Calculated properties

| Compound | System | Method | Remark | Result |
|---|---|---|---|---|
| Mo(110)/a-Al$_2$O$_3$/Mo(110) MIM structure with 6.2 added oxygen atoms per nm² | interstitial H (1.1 Å outside the electrode's outer plane; nearest its centre are H at 0.0 Å, Mo at 1.9 Å and Mo at 2.0 Å) in a stack | PBEsol on r2SCAN geometries | atoms' shifts narrowly missed their lab check; one small model of the interface; the stack has a lower, rebuilt form | initial-state Mo 3d binding energy shift due to the defect, for a single atom 1.9 Å from the defect centre 0.07 eV; initial-state Mo 3d binding energy shift due to the defect, for a single atom 2.0 Å from the defect centre 0.02 eV; initial-state Mo 3d binding energy shift due to the defect, for a single atom 2.1 Å from the defect centre 0.06 eV; initial-state Al 2p binding energy shift due to the defect, for a single atom 2.6 Å from the defect centre 0.04 eV; mean defect-induced chemical shift of the oxygen 1s binding energy (initial state, 3 atoms at 2.7 Å from the defect centre) 0.01 eV; initial-state O 1s binding energy shift due to the defect, for a single atom 2.8 Å from the defect centre 0.00 eV |
| monoclinic HfO$_2$(010) sandwiched between Mo(110) electrodes with 5.6 additional O atoms/nm² | O vacancy (1.9 Å into the monoclinic HfO2(010) from the electrode's outer plane; nearest its centre are Mo at 2.0 Å, Hf at 2.0 Å and Hf at 2.1 Å) in a stack | PBEsol on r2SCAN geometries | atoms' shifts narrowly missed their lab check; one small model of the interface | initial-state Mo 3d binding energy shift due to the defect, for a single atom 2.0 Å from the defect centre -0.31 eV; initial-state Hf 4f binding energy shift due to the defect, for a single atom 2.0 Å from the defect centre 0.27 eV; initial-state Hf 4f binding energy shift due to the defect, for a single atom 2.1 Å from the defect centre 0.02 eV; initial-state O 1s binding energy shift due to the defect, for a single atom 2.2 Å from the defect centre 0.33 eV; initial-state O 1s binding energy shift due to the defect, for a single atom 2.5 Å from the defect centre 0.09 eV; initial-state Mo 3d binding energy shift due to the defect, for a single atom 2.8 Å from the defect centre -0.02 eV |